DFT results

* rock-salt MgO with 1 Li for Mg and 1 F for O in 16 formula units, lowest arrangement found, stress-free, space group I4mm, pseudocubic axes a ≤ b ≤ c: DFT (LDA) (remark: not checked against measurements; includes local shifts around the defects) average polar displacement of Mg along a 0.006 Å, mean polar displacement Δ_Mg along b 0.000 Å, c component of the average Mg polar displacement 0.000 Å, point-charge polarization with formal ionic charges 0.5 μC cm⁻²
* rock-salt MgO with 8 Zn for Mg in 16 formula units, one quasi-random cell, stress-free, space group P1, pseudocubic axes a ≤ b ≤ c: DFT-PBEsol (remark: not checked against measurements; includes local shifts around the defects) average polar displacement of Mg along a 0.000 Å, mean polar displacement Δ_Mg along b 0.000 Å, c component of the average Mg polar displacement 0.000 Å, point-charge polarization with formal ionic charges 0.1 μC cm⁻²